[LAK on r²SCAN geometries] low-density non-crystalline InGaZnO4 (mass density 4.75 g/cm³), O atom (bonded to 2 Ga and 1 Zn; 3.78 Å from the defect) at interstitial H (charge -1; as a hydroxyl; nearest metals Ga at 2.3 Å, In at 2.6 Å, Zn at 3.0 Å, Ga at 3.1 Å and In at 3.1 Å) (remark: such values missed their lab check; a learned potential made the glass; metals trap two of the electrons, and in HSE06 such forms are almost never as stable as charge +1): nuclear quadrupole coupling constant C_Q of ¹⁷O = 5.46 MHz
[r²SCAN+rVV10] amorphous Si2N2O (1.7 NH2/nm², 3.4 OH/nm², 3.4 NH/nm²), reaction O-H* + SiMe3(NMe2) → O-SiMe3* + HNMe2 (SiMe3(NMe2) = (dimethylamino)trimethylsilane), cell footprint 1.18 nm² (remark: this method missed its lab check on barriers; its edge-sharing tetrahedra may be unusually reactive; one patch of a glass that a learned potential made; the slab has a lower form): E_TS − E_IS, with the adsorbed state as initial state (IS) = 0.50 eV, transition-state level, with the zero of energy at the separated reactants = -0.30 eV
[ωB97M-V/SMD//B3LYP-D4] first transition state in the aqueous oxidation of the Ge-Ge bond of GeF3-GeH3 (a cluster model of germanium) by H2O2, 3 further explicit waters, etchant at 1 mol/L, multistep oxidation; at this point: Ge-O forms, Ge-Ge breaks and H transfer: Ge(central)–Ge(leaving) Wiberg index = 0.86, IAO charge on the central Ge atom = 1.46 e, leaving-germanium IAO charge = 0.38 e
[r²SCAN+rVV10] (110)-oriented silicon in which every top surface atom carries one H atom, etch step (*Si)(*SiH)SiF2 + HF(g) + NH3(g) → (*SiH)SiF3 + *SiH + NH3(g) (HF breaking the Si-Si back bond, with NH3 as the proton's relay; once the site has reacted with 1 HF), computational cell spanning 1.25 nm² in the surface plane: zero-point correction to the activation barrier (from an intermediate) = -0.01 eV, ZPE correction to the transition-state energy relative to the separated reactants = 0.24 eV, ZPE contribution to E_coads of both molecules before reaction = 0.16 eV, zero-point energy correction to the reaction energy from separated reactants to separated products = 0.04 eV
[LDA] Mo at the Σ11 (113)[1-10] symmetric tilt grain boundary in fcc Cu, substituting for Cu, 3.14 solute atoms per nm² (remark: the functionals differ on the solute's moment): magnetic moment at the Mo solute site = 0.00 μ_B
[TASK] YNi4Si [No. 65], a < b setting (remark: not checked against measurements): spin-summed Fermi surface area = 27.2 Å⁻², average carrier speed at the Fermi level = 4.70 ×10⁵ m/s, N(E_F) = 0.546 states/(eV atom)
[CCSD(T)//ωB97X-D3(BJ)] gas-phase reaction TiCl4 + HI → TiCl3I + HCl (remark: the same calculation in ωB97M-V missed its lab check on transition metals' reaction enthalpies): reaction enthalpy ΔH_r (298 K) = 4.0 kJ mol⁻¹
[HSE06] one Cl atom replacing one O atom in amorphous In-Zn oxide (In:Zn atomic ratio 1:1), in place of an O atom that was bonded to four In atoms at 2.08, 2.09, 2.26 and 2.33 Å (remark: a learned potential made the glass; not checked against measurements; one site in one model; includes a lasting rearrangement of the glass): reaction energy E_r for occupying the vacant O site from ½Cl2 (charge state going from +2 to +1, electron chemical potential at the CBM, negative if downhill) = -0.91 eV